Calculated properties

According to rev-vdW-DF2, ligand dissociation AlH(N(CH$_{3}$)$_{2}$)* → AlH* + N(CH$_{3}$)$_{2}$* on the Al/Ru-terminated (110) facet of RuAl (remark: this method puts whole depositions too far uphill) has a reaction energy (each species adsorbed separately) of 0.70 eV.
According to r2SCAN ΔSCF on r2SCAN+rVV10 geometries, a surface Al atom (bonded to 4 O, and to O of the adsorbate; 1.6 Å below the adsorbate-free surface's top heavy atom) beside intact adsorbed MeOH on hydroxylated α-Al2O3(0001), with 5.1 terminal OH and 5.1 bridging OH per nm² (coverage 0.73 per nm²) (remark: its calibration, in a metal, may not carry over; a bond of the surface opens) has a core-level Al 2p3/2 binding energy (from the vacuum level of the adsorbate-free surface, calibrated to one measured line) of 80.52 eV.
At the HSE06 level, an O vacancy near the interface of SiO2 on Si(111) (0.6 Å into the amorphous SiO2 from interface 1, at a site bonded to 2 Si) (remark: one site in one model) shows a net spin moment (charge state +2) of 0.00 μB and a shortest distance across the vacancy, Si-Si (charge state +2) of 4.32 Å.
At the rev-vdW-DF2 level, the SiHCl$_{2}$–Cl bond-breaking step SiHCl$_{3}$* → SiHCl$_{2}$* + Cl* on Si-terminated t-MoSi$_{2}$(112) with 4.0 N(CH$_{3}$)$_{2}$ nm⁻² preadsorbed (1.24 nm² cell) (remark: not checked against measurements) shows a reaction energy (each species adsorbed separately) of -0.42 eV.